Simulation summary

Na4SrSi2Te6 [C2, #5] by r2SCAN+rVV10 shifted to the HSE06 gap → refractive index at long wavelengths 2.42, electronic permittivity 5.87, refractive index at 589 nm 2.62, birefringence at long wavelengths 0.177, birefringence at 589 nm 0.216, onset of direct absorption at 1 per μm 3.01 eV
CdGaBr5 [C2/c, #15] by hybrid DFT (HSE06) → computed band gap 2.96 eV
C4H10O3S [P21/c] by r2SCAN+rVV10 → electron density of states mass 1.9 m_e, effective density of conduction states at 300 K 6.5e+19 per cm³, distance to the next conduction band 0.03 eV, hole mass 9.9 m_e, hole density of states mass 11 m_e, effective density of valence states at 300 K 9.5e+20 per cm³
LuAlO3 [Cmcm] by r2SCAN shifted to the HSE06 gap → refractive index at 589 nm (along a) 1.84, refractive index at 589 nm (along b) 1.84, refractive index at 589 nm (along c) 1.83 [experimental value: LuAlO3 (Pnma): refractive index = 1.94 (single crystal, at 365 nm, Ce-activated)]
BaPd12B6 [R-3m] by DFT (r2SCAN) → width of hyperbolic range 0.00 eV, mean interband ε2 from 800 to 2500 nm 37
SrMg3Zn2 [P6/mmm, #191] by DFT (r2SCAN) → field gradient Vzz (Zn) -2.98 ×10²¹ V/m², field gradient's asymmetry (Zn) 0.75, quadrupole coupling size (Zn) 8.80 MHz, highest NQR line (Zn) 2.43 MHz
BaZnP2O7 [P-1] by DFT (r2SCAN) → electron density of states mass 0.55 m_e, effective density of conduction states at 300 K 1e+19 per cm³, distance to the next conduction band 1.41 eV, hole mass 8.3 m_e, hole density of states mass 8.0 m_e, effective density of valence states at 300 K 5.7e+20 per cm³
FrSrSb [P4/nmm, #129] by r2SCAN+rVV10 → electrons per atom (filled shells, Sb 5s) 1.8, band centre from the valence band top (filled shells, Sb 5s) -7.32 eV, electrons per atom (filled shells, Sb 5p) 4.9, band centre from the valence band top (filled shells, Sb 5p) -0.49 eV
Rh7Sb [Fm-3m, #225] by DFT (r2SCAN) → states at Fermi level with spin-orbit coupling 1.03 per eV per atom
Y2NiAl3 [P63/mmc] by DFT (r2SCAN) → colour CIELAB (L*) 78, colour CIELAB (a*) 1, colour CIELAB (b*) 0.00, colour CIELAB (C*) 1
Rb2KHg3F12 [C2/m, #12] by DFT (r2SCAN) → formation energy -1.90 eV/atom
Ba3Ce2NpN6 [C2/m] by DFT (r2SCAN) → states at Fermi level with spin-orbit coupling 0.65 per eV per atom
MnRh4 [I4/m, #87] by DFT (r2SCAN) → states at the Fermi level 1.15 per eV per atom
MgCd3Br8 [R-3m, #166] by r2SCAN+rVV10 → volume 28.3 Å³/atom
CaAgAs [P63mc, #186] by DFT (r2SCAN) → mean Bader charge (Ca) 1.45 e, mean Bader charge (Ag) -0.27 e, mean Bader charge (As) -1.18 e
GaSbS [Cmc21] by r2SCAN+rVV10 (remark: elastically unstable) → density 4.87 g/cm³
Co2Ti3P6TeO24 [R3] by r2SCAN+U → other spins edge below the valence band top 1.76 eV, other spins edge above the conduction band bottom 0.18 eV
SrMo3(BO3)4 [P1, #1] by r2SCAN+U → elastic constant (C24) -18.2 GPa, elastic constant (C25) 2.4 GPa, elastic constant (C26) -46.8 GPa, elastic constant (C34) -43.8 GPa, elastic constant (C35) -31.6 GPa, elastic constant (C36) 11.0 GPa
LaNiSi [P63/mmc, #194] by DFT (r2SCAN) → interband ε2 (3 eV) 8.9, interband ε2 (5 eV) 7.2
TmPt2Si2 [I4/mmm, #139] by DFT (r2SCAN) → permittivity at 633 nm (ε1) -3.6, permittivity at 633 nm (ε2) 13
Ni2Ge3 [Pnma, #62] by DFT (r2SCAN) → absorption of a small sphere in water (400 to 700 nm) 11 μm²/μm³, absorption of a small sphere in water (700 to 1350 nm) 3.9 μm²/μm³
Sr2MnRh4Sb3 [P-4m2] by DFT (r2SCAN) → electrons per atom (filled shells, Mn 3d) 5.5, band centre from the Fermi level (filled shells, Mn 3d) -3.10 eV, electrons per atom (filled shells, Rh 4d) 8.6, band centre from the Fermi level (filled shells, Rh 4d) -2.54 eV, electrons per atom (filled shells, Sb 5s) 1.6, band centre from the Fermi level (filled shells, Sb 5s) -10.21 eV
TaNb2Sb [P42/mmc, #131] by DFT (r2SCAN) → interband ε2 (3 eV) 21, interband ε2 (5 eV) 10
Sr18Fe6Ru3O34 [C2/m, #12] by hybrid DFT (HSE06) → computed band gap 0.74 eV
AgSO3F [C2/m, #12] by r2SCAN+rVV10 (remark: elastically unstable) → density 4.21 g/cm³
C10H11BrO [P21, #4] by r2SCAN+rVV10 → electron mass (along b) 1.6 m_e, electron mass (at 2° from a) 9.9 m_e, electron mass (at 2° from the normal to the ab plane) 37 m_e
BaMnPtO6 [P312] by DFT (r2SCAN) → mean Bader charge (Ba) 1.71 e, mean Bader charge (Mn) 2.01 e, mean Bader charge (Pt) 1.93 e, mean Bader charge (O) -0.94 e
La6InGe2S14 [P3, #143] by DFT (r2SCAN) → formation energy -1.83 eV/atom
SrPt2InSn [P21/m, #11] by DFT (r2SCAN) → mean Bader basin volume (Sr) 19.2 Å³, mean Bader basin volume (Pt) 27.7 Å³, mean Bader basin volume (In) 21.2 Å³, mean Bader basin volume (Sn) 20.8 Å³
Mg3IO6 [R-3] by DFT (r2SCAN) → energy above hull 45 meV/atom, cohesive energy 4.24 eV/atom, density 4.22 g/cm³, formation energy with spin-orbit coupling -1.890 eV/atom
Sr3ZrTi2O9 [C2/m] by DFT (r2SCAN) → electron effective mass 0.80 m_e
P2TeO6F2 [P-3, #147] by r2SCAN+rVV10 → elastic constant (C11) 60.5 GPa, elastic constant (C12) 6.2 GPa, elastic constant (C13) 16.2 GPa, elastic constant (C33) 31.4 GPa, elastic constant (C44) 15.5 GPa, elastic constant (C14) -7.6 GPa